Simulation summary

cubic InP(1 1 0) slab (F-43m), 16.7 Å thick layer by HSE06@PBE => calculated smallest direct gap 1.655 eV; vs observed: bulk InP (F-43m): band gap 1.35 eV (300 K)
BiSbTe3 (Cm) by r2SCAN+D3(BJ) => volume 34 Å³/atom
ordered Ge0.375Si0.625 (Pm), Al-on-Si substitution (site 5 of 5), site fraction 1/20 by revPBE (remark: doubtful: it includes the strain energy of another functional's geometry) => substitution energy 0.5 eV
GeSi5 (P-1), C-on-Ge substitution, site fraction 1/4 by HSE06 hybrid DFT => calculated widest gap near the Fermi level 0.569 eV, calculated gap between filled and empty levels 0.569 eV
ordered Zr0.5Ti0.5O2(0 1 0) slab (Pc), 14.9 Å thick layer by DFT (PBEsol) => mean distance to the nearest neighbour 1.911 Å, distance between the film's outermost nuclei 14.55 Å, shortest distance between two atoms 1.768 Å
β-Si3N4(0001) slab, 5.8 Å thick layer by RPBE (remark: doubtful: it includes the strain energy of another functional's geometry) => surface energy 2.4 J/m2; vs observed: Si3N4 (phase not stated): mean surface energy 1.8 J/m² (clean powder surface)
Ni3Sn4(0 0 1) slab (C2/m), 15.0 Å thick layer by DFT (PBEsol) => mean distance to the nearest neighbour 2.547 Å, distance between the film's outermost nuclei 13.13 Å, shortest distance between two atoms 2.462 Å
AlIn2F9 (P-3m1) by DFT (PBEsol) => mean electronic relative permittivity 2.059, long-wavelength refractive index (mean over directions) 1.435, birefringence (extraordinary less ordinary index) 0.000
Zr3CN2 (Immm), (001) surface, 9.8 Å film by PET-OMat-S (machine-learned potential) => surface energy 2.1 J/m2
CaPbTi2O5S (Amm2) by PW91 => calculated band gap 1.8 eV
ordered NiGe0.5Si0.5(1 0 0) slab (P2_1), 13.8 Å thick layer by DFT (PBE) (remark: doubtful: it includes the strain energy of another functional's geometry) => surface energy 0.6 J/m2
HfSSe (P3m1) by DFT-LDA => hole mass (harmonic mean over directions) 0.262 m_e